Calculated properties

crystal; case; functional; remark; d_min(Si–Ir), adsorbate Si to surface Ir [Å]; d_min(H–Ir), adsorbate H to surface Ir [Å]; internal Si-H bond length of the adsorbate [Å]
SiH3 adsorbed on a (211) iridium surface already carrying 1.6 acetylacetonate groups per square nanometer; 1.82 nm² cell, acac: acetylacetonate; rev-vdW-DF2; "a bond is so stretched that an adsorbate may be little more than its pieces; the layer rearranges into a higher form than its reference, and a lower one may exist; an adsorbed state may be short-lived; the layer has a lower arrangement that the search missed; the search may have missed a lower arrangement of the layer"; 2.34; 1.66; 1.50